Computed values

low-density amorphous InGaZnO$_{4}$ (4.75 g/cm³), O atom (bonded to 1 In, 1 Ga and 1 Zn at 1.85 to 2.07 Å), defect-free, quenched sample 7
functional: LAK on r2SCAN geometries
remark: such values missed their lab check; a learned potential made the glass
¹⁷O quadrupolar coupling constant C_Q: -4.27 MHz